DFT results

r²SCAN run on a-SiCN (atomic ratio Si:C:N = 40:40:20, 2.965 g/cc) (remark: a learned potential made the glass) finished: static dielectric constant ε0 = 10.8
r²SCAN run on amorphous Zn71Si23Ga6 oxide (remark: a learned potential made the glass) finished: static dielectric constant ε0 = 10.2
r²SCAN run on amorphous boron-nitrogen-hydrogen (48 at.% B, 44 at.% N and 8 at.% H, 2.924 g/cc) (remark: a learned potential made the glass) finished: static dielectric constant ε0 = 8.44
r²SCAN run on amorphous silicon yttrium aluminum boron oxynitride (Y/(Si+Y+Al+B) = 0.29, Al/(Si+Y+Al+B) = 0.17, B/(Si+Y+Al+B) = 0.09, N/(N+O) = 0.25) (remark: a learned potential made the glass) finished: static dielectric constant ε0 = 9.62
r²SCAN run on amorphous Si33Ge5Se62 (remark: a learned potential made the glass) finished: static dielectric constant ε0 = 6.92
r²SCAN run on a-C-B-N (30 at.% B and 30 at.% N, balance C, 3.336 g/cc) (remark: a learned potential made the glass) finished: static dielectric constant ε0 = 10.4
r²SCAN run on amorphous Si79B21 oxynitride with 45% N (remark: a learned potential made the glass) finished: static dielectric constant ε0 = 5.58
r²SCAN run on a-Ge0.18Te0.52S0.3 (remark: a learned potential made the glass) finished: static dielectric constant ε0 = 17.4